compound	symmetry	functional	remark	share of the Fermi surface area (open sheets) [%]	share of the Fermi surface area (closed hole pockets) [%]	share of the Fermi surface area (closed electron pockets) [%]
IrTa	Pmma	r²SCAN	not checked against measurements; the lattice has imaginary phonons at 295 K in one or more functionals	88	8	4